formula	space group	case	theory	remark	result
V_O with 2 added H near the a-ZrO2/a-SiO2 interface	-	0.3 Å from interface 1 on the amorphous ZrO2 side	HISS	one site in one model; a metastable level in HSE06; the passivant doesn't stay bonded at the defect; the defect moves or rebonds away from this site; a nearby site is lower; a lower state of another sort isn't counted; an unsure charge correction; the same calculation in HSE06 missed its lab check	E(+4/+3) − E_V, with E_V of amorphous ZrO2 4.30 eV
one S atom on free-standing monolayer 1H-WS2 with two S vacancies, one in each face and as close as they can be	-	-	RPBE-D3(0) on r²SCAN+rVV10 geometries	r2SCAN+rVV10 missed the one such barrier measured; bonds of the sheet break open; only between two bound sites, not for getting free; assumes that the spin changes freely; leaving the opening costs more; changing places with one of the sheet's atoms may be far easier; partly strain, at r2SCAN+rVV10's lattice constant	ΔE‡ for passage through the sheet (from the landing site) 3.43 eV
isolated Sb adatom on Hf(0001)	-	-	PBEsol	not checked against measurements	adatom binding energy relative to the free atom (negative = bound) -4.630 eV
hydroxylated anatase TiO2(001) at a terminal OH coverage of 4.7 nm⁻²	-	C atom (in C4H8O; bonded to 3 H and C) of reacted butanal (turned into C4H9O2 (with OH from the slab, on Ti)), at a coverage of 0.78/nm²	PBEsol ΔSCF on r²SCAN+rVV10 geometries	the real surface's full reconstruction is left out; other products may be lower	C 1s BE (vs. E_vac of the adsorbate-free surface, one-point calibration to experiment) 289.95 eV
a-InGaZnO (In:Ga:Zn = 3:1:1)	-	In atom (neighbours O at 2.05, 2.06, 2.11, 2.14 and 2.60 Å; nearest metal Ga at 3.09 Å; 2.29 Å from the defect) at an O vacancy with one H 2.9 Å away (charge 0; as H on metal; the missing O was bonded to 2 In, 1 Ga and 1 Zn; the metals nearest to the vacant site are Ga at 1.6 Å, In at 2.2 Å, In at 2.3 Å, Zn at 2.4 Å and Ga at 3.2 Å)	r2SCAN	not checked against measurements; a learned potential made the glass; the structure isn't a minimum in HSE06; it may ionize in a larger cell; this method's Ga and In couplings were 30 to 70% too small in two measured radicals; the isotropic part lacks core polarization; this form is never the stable one in HSE06	¹¹⁵In Fermi contact hyperfine coupling 69.7 MHz; principal value of A(¹¹⁵In) with the smallest magnitude 64.6 MHz; ¹¹⁵In A-tensor principal value (middle by absolute value) 65.4 MHz; ¹¹⁵In hyperfine interaction along the principal axis of strongest coupling 79.2 MHz
O vacancy near the interface of SiO2 on Si-strained Si0.75Ge0.25(110)	-	0.3 Å from interface 1 on the amorphous SiO2 side	HISS	one site in one model; shallow levels aren't counted	sole stable charge state within the Si0.75Ge0.25 band gap 0.00 e
substitutional Ta at the W site in a freestanding 2H-WSe2 monolayer under a tensile biaxial strain of 4%	-	-	r²SCAN+rVV10	-	preferred charge state when the Fermi level lies at the middle of the band gap -1 e
Sr+Sn co-substituted GaN in the zinc blende structure (cation site fractions: Sr 12.5%, Sn 12.5%)	-	relaxed lattice parameters and positions (zero stress), one Ga36Sr6Sn6N48 SQS, no configurational averaging	r²SCAN+rVV10	not checked against measurements	total energy difference with respect to the wurtzite phase 19.8 meV per formula unit
Ge–H bond cleavage in GeF3-H by F⁻ in aqueous solution	-	3 extra explicit H2O, [etchant] = 1 M, associative pathway	ωB97M-V/SMD//B3LYP-D4	this method missed its lab check; the change with temperature is unreliable; ωB97M-V's barriers for Ge and SiGe are far above those from measured etch rates	log10 of the Eyring rate constant per bond (s⁻¹) at 80 °C and 1 M etchant -1.9
amorphous Ga-Zn-O with Ga:Zn = 1:1	-	O atom (neighbours Ga at 1.82 Å (which has 4 O), Zn at 1.91 Å (4 O), Zn at 2.04 Å (4 O)), pristine, quenched model 7, 1 eV broadening, energies calibrated against the measured ZnO peak	LAK with a full core hole on r²SCAN geometries	not checked against measurements; a learned potential made the glass	O K-edge absorption cross section at the 1st of 3 peaks 0.90 Mb; O K-edge XAS peak cross-section (peak 2 of 3) 1.09 Mb; O K-edge XANES intensity at the top of peak 3 of 3 (as a cross section) 0.41 Mb
the gas-phase ligand exchange Hf(N(CH3)2)4 + Si2H6 → HfH(N(CH3)2)3 + CH3N(CH3)SiH2SiH3	-	-	r²SCAN-D4//ωB97X-D3(BJ)	not checked against measurements; the saddle lies below the separated products	enthalpy of activation at 298 K (singlet pathway, from separated reactants) 15.5 kJ mol⁻¹
4H-SiC	P63mc	Cl on C's site next to vanadium (V, which isn't a vacancy) on Si's site, 4H polytype, charge +2, spin 1, on the quasi-cubic site of C and the quasi-cubic site of Si, about C3v symmetry, nucleus: C with 4 Si at 1.93 to 1.96 Å and 1 V at 2.41 Å, 2.41 Å from the atom with the most spin	r²SCAN on HSE06 geometries	in a test radical the isotropic part was over 25% off the all-electron value	¹³C isotropic hyperfine parameter a_iso -0.61 MHz; b(¹³C) (where A∥ = a + 2b) 0.17 MHz
Pca2₁ HfO2 with 12.5% Ce on the cation sites	-	in-plane lattice fixed to the polar phase's (001) plane at +2% biaxial strain, most stable orientation of this phase, one Hf28Ce4O64 special quasirandom structure	HSE06 on r²SCAN+rVV10 geometries	not checked against measurements	calculated E_gap (counting any defect levels) 3.80 eV
SiH2(NHtBu)2 adsorbed on fluorinated bixbyite Y2O3(111), with 3.1 bridging F per nm²	-	intact molecule, surface coverage 0.52 nm^-2	RPBE-D3//r²SCAN+rVV10	not checked against measurements	adsorption energy, defined as E(adsorbate/surface) − E(surface) − E(free adsorbate) -1.70 eV
amorphous In-Zn-O with In:Zn = 2:1	-	O atom (bonded to 1 In and 3 Zn; 2.81 Å from the defect) at an O vacancy holding two H (charge +2; as one H on metal and a hydroxyl; the missing O was bonded to 1 In and 2 Zn; nearest metals Zn at 1.7 Å, In at 2.1 Å, Zn at 2.5 Å, In at 3.4 Å and In at 3.5 Å)	LAK on r²SCAN geometries	such values missed their lab check; a learned potential made the glass	¹⁷O C_Q 3.43 MHz
regular Hf atom (as a self-trapping site) near the interface of HfO2/SiO2 on Si(110)	-	in amorphous HfO2, 1.8 Å away from interface 3, which is the second interface between SiO2 and HfO2, with 5 bonds to O	r2SCAN	one site in one model; shallow levels aren't counted	stable charge state throughout the Si band gap 0.00 e
amorphous In-Ga-Zn oxide (In:Ga:Zn = 1:2:1)	-	Ga atom (bonded to 4 O; 3.33 Å from the defect) at an O vacancy (charge +2; the missing O was bonded to 2 In, 1 Ga and 1 Zn; nearest metals Ga at 2.1 Å, In at 2.3 Å, Zn at 2.6 Å, In at 3.1 Å and Zn at 3.3 Å)	r2SCAN	not checked against measurements; a learned potential made the glass; without the cell's charged background, about 0.2 eV higher per unit of positive charge; with the core hole its sign may differ	Ga 1s binding energy shift in the initial-state approximation, relative to the Ga mean in the pristine film 0.32 eV; Ga 1s BE shift (initial state only, same atom, defective minus pristine) 0.04 eV
gallium monophosphide (GaP)	-	Ag_{i} diffusion, path: the lowest for long-range travel, charge +1	HSE06	not checked against measurements	migration barrier E_m 0.38 eV
an O vacancy holding one H in amorphous In2O3 (in cells of 150 atoms)	-	mean over sites	r²SCAN + transition-state theory	a learned potential made the glass; not checked against measurements; in r2SCAN it would probably ionise first at most sites	log10 of the hop rate (s⁻¹) for the lowest-barrier H jump between metal atoms, charge state +1, 100 °C -3.6; log10 of the hop rate (s⁻¹) for the lowest-barrier H jump between metal atoms, charge state +1, 250 °C 1.2; log10 of the hop rate (s⁻¹) for the lowest-barrier H jump between metal atoms, charge state +1, 400 °C 3.9
intergranular diffusion of Mg along the Σ5 (310)[001] symmetrical tilt boundary in fcc Al	-	-	RPBE	the same calculation in r2SCAN missed its lab check	relative energy of substitutional Mg, referenced to the most stable Mg state there 0.00 eV; energy of the Mg–vacancy pair on the Al lattice sites above the Mg ground-state configuration there 0.54 eV; E(Mg interstitial or interstitialcy) − E(most stable Mg state there) 0.36 eV
hydroxylated wurtzite ZnO(0001) (5.6 bridging OH/nm²)	-	band of the Hf-O stretch of OH bonded to Hf and Zn (one mode per cell) at the reacting site after the step O-H* + HfCl4 → O-HfCl3* + HCl, cell area 1.1 nm²	rev-vdW-DF2	such values missed their lab check in r2SCAN+rVV10; the slab has an unscreened polarization field; the product may have lower forms	ν̃_harm 627 cm^-1
gaseous PtMe2	-	name: dimethylplatinum	binary-encounter-Bethe (BEB) theory on G0W0 levels//ωB97X-D3(BJ)	not checked against measurements	peak value of the total electron ionisation cross-section Q_ion 15.0 Å²; electron energy at the peak of the ionisation cross section 69 eV
m-hafnium(IV) oxide	-	barium–copper defect pair (Ba_{Hf}–Cu_{i}), charge 0, spin 1/2, about C1 symmetry, nucleus: Hf with 7 O at 2.06 to 2.22 Å and 1 Cu at 2.55 Å, 2.55 Å from the atom with the most spin	DD-PBE0 on HSE06 geometries	-	site spin magnetisation (Voronoi-cell integration) -0.005 electrons
HfZrO4	Pc	Y on Hf's site next to Y on Zr's site, an ordered alloy, in its lowest form at each charge	HSE06	the pair may not be bound; its two charges lie on unlike sites or axes; not checked against measurements	(-2/0) defect level above the top of the valence band 0.92 eV; pressure dependence of the (0/-2) level above E_V, d(E_T − E_V)/dP -10 meV/GPa; pressure coefficient of E_C − ε(0/-2) 21 meV/GPa
surface reaction SiH3N(CH3)2(a) → N(CH3)2(a) + SiH3(a) on Si-terminated NiSi2(111) with Cl preadsorbed at 8.7 atoms nm⁻²	-	surface cell area 1.15 nm²	RPBE//rev-vdW-DF2	the surface itself rearranges; it binds differently on the clean surface; the clean surface's value is doubtful	coverage-induced shift of the transition-state energy from its clean-surface value, both relative to the gas phase 4.21 eV
Na2Si2O5 in the amorphous state	-	one He atom, at one cell's bottleneck, in a ring of 2 Na, 5 Si and 7 O atoms, centred 1.22 Å from the nearest atom of the undisturbed glass, closest contact He to O 2.36 Å, at the transition state	r²SCAN+rVV10	a learned potential made the glass; bonds of the glass change	net charge on the He atom by Bader partitioning -0.02 e; largest single-atom displacement of the glass network 2.01 Å; glass-network distortion energy ΔE_dist 0.15 eV; residual strain energy E_strain after removing the gas 0.10 eV
Re/o-Hf0.5Zr0.5O2/Re stack in short circuit ((001)-oriented Pca2_1 film, (0001)-oriented metal)	-	8 cation layers, ordered alloy, hcp Re strained to match the film, abrupt interfaces, single domain, polarization referenced to cubic fluorite	PBEsol with a finer k-mesh on r²SCAN+rVV10 geometries	the same calculation in HSE06 missed its lab check; the electrode is strained by up to 5.5%	electron barrier height for polarization directed toward the interface 2.17 eV; p-type Schottky barrier with polarisation pointing towards the interface 1.90 eV
Zn(C2H5)2(ads) → Zn(C2H5)(ads) + C2H5(ads) on Cl-covered Ir(111), initial Cl coverage 6.8 atoms nm⁻²	-	surface cell area 1.03 nm²	harmonic transition-state theory on rev-vdW-DF2	this method missed its lab check on clean surfaces' barriers; an adsorbed state may be short-lived; it may split as it lands; the saddle is mainly another motion than the bond's breaking; may be too fast, as any rise to the separated fragments isn't counted	log10 of the forward rate constant in s⁻¹ at 200 °C 11.9; log10 of the forward rate constant in s⁻¹ at 300 °C 11.9; log10 of the forward rate constant in s⁻¹ at 400 °C 12.0
germanium(II) telluride (GeTe)	R3m, no. 160	polar rhombohedral structure, in compression along [10-10], other stresses relaxed	r2SCAN	past the first instability in r2SCAN	true stress in compression at 10% strain 5.05 GPa; true stress in compression at 12% strain 5.31 GPa; true stress in compression at 14% strain 6.04 GPa; true stress in compression at 16% strain 6.95 GPa; true stress in compression at 18% strain 7.86 GPa; true stress in compression at 19% strain 8.23 GPa
nickel monosilicide (NiSi)	Pnma, no. 62	niobium incorporated on the nickel sublattice (Nb_{Ni})	RPBE on r²SCAN geometries	not checked against measurements	dissolution energy of Nb with elemental bulk Nb and Ni as reference states 1.65 eV
pre-reactive complex for gas-phase ligand exchange between WOF4 and SiCl(CH3)3 to form WOClF3 and SiF(CH3)3	-	spin multiplicity 1	PBE0-D3(BJ)//ωB97X-D3(BJ)	not checked against measurements	enthalpy minus the summed enthalpies of the isolated reactants, all at 298 K -41.3 kJ mol⁻¹
the reactant complex of the gas-phase ligand exchange PtF6 + SiH2Cl2 → PtClF5 + SiH2ClF	-	triplet	ωB97X-D3(BJ)	-	Si–F separation for the bond created by the reaction 1.71 Å; Mayer bond index of the Si-F bond that the reaction creates 0.74